- BiAlGeO<sub>6</sub> [P312, No. 149]: HSE06, intrinsic part, bands filled at 300 K HSE06 SHC 2 ħ/e S/cm, HSE06 spin Hall conductivity with spin polarization parallel to the spin current 1 ħ/e S/cm